Simulation summary

When tetragonal Al4GaIr (010) (space group I41/amd) (10.5 Å slab) is calculated with vdW-DF-cx (remark: doubtful: it includes the strain energy of another functional's geometry), the surface energy is 1.60 J/m2.
We ran vdW-DF-cx on Bi_Se (site 2 of 3) in monoclinic HfSe3 (space group P21/m) (substitution level 1/24) and found that its computed gap between filled and empty levels is 0.000 eV.
When rhombohedral NiPdF2 (11-20) (space group R-3m) (8.6 Å slab) is calculated with HSE06 hybrid DFT, the largest spin moment on one atom is 1.763 μB.
We ran r2SCAN meta-GGA on trigonal Ga2SrSi2 (11-20) (space group P-3m1) (8.4 Å slab) and found that its mean distance to the nearest neighbour is 2.588 Å, its distance between the film's outermost nuclei is 6.558 Å and its shortest distance between two atoms is 2.405 Å.